Simulation summary

PET-MAD-S 1.6 (machine-learned potential) run on Pt₃MgN₃F₃ (Pm) finished: bulk modulus = 100 GPa
MACE-MPA-0 (machine-learned potential) run on Fe2CoPt (Cmmm) finished: bulk modulus = 208 GPa